Computed values

thermal ALD of Ru on Ru(10-15) using Ru(DMPD)(EtCp) followed by CH₃OH, doses: 10 Pa for 2 s then 100 Pa for 10 s, with 5 s purges, dmpd: 2,4-dimethylpentadienyl by a mean-field microkinetic model on r2SCAN+rVV10//rev-vdW-DF2 (worse than guessing on published processes) (remark: this model missed its lab check; every site acts as a step edge in the model; the precursor already loosens a ligand as it lands; the model has no sink for the precursor's carbon, so any that stays limits growth; no growth of Ru, with solid C favoured; that may be false, as this functional puts deposition too far uphill) → net per-cycle Ru growth at 100 °C 0.00 atoms/nm², net per-cycle Ru growth at 200 °C 0.00 atoms/nm², net per-cycle Ru growth at 300 °C 0.00 atoms/nm², net per-cycle Ru growth at 400 °C 0.00 atoms/nm²
thermal ALD of RuAl on Al-terminated RuAl(100) from Ru(dmbd)(CO)3, then Al(CH3)3, doses: 10 Pa for 2 s then 100 Pa for 10 s, with 5 s purges, dmbd: 2,3-dimethylbutadiene by a mean-field microkinetic model on r2SCAN+rVV10//rev-vdW-DF2 (worse than guessing on published processes) (remark: this model missed its lab check; growth from the precursor alone may be false; the model has no sink for the precursor's carbon, so any that stays limits growth; the cycles deposit an excess of the co-reactant's metal, with solid C favoured; the co-reactant alone keeps depositing its own metal) → net per-cycle Ru growth at 400 °C 0.0051 atoms/nm²